* rhombohedral Mo3S3I [R-3, rhombohedral]: r2SCAN total DOS at the Fermi energy calculated with SOC 0.61 per eV per atom